Simulation summary

| compound | system | theory | remark | average distance from Ba to its bonded neighbors [Å] | length of the shortest bond to any barium atom [Å] | ECN of Ba | maximum Ba displacement from the ideal position [Å] | average distance from Nd to its bonded neighbors [Å] | length of the shortest bond to any neodymium atom [Å] |
|---|---|---|---|---|---|---|---|---|---|
| perovskite BaTiO3 with 2 Nd substituting for Ba and 1 Ba vacancy per 8 formula units | lowest-energy config. found, stress = 0, SG P4mm | r2SCAN+rVV10 | not checked against measurements | 2.803 | 2.720 | 11.8 | 0.09 | 2.632 | 2.531 |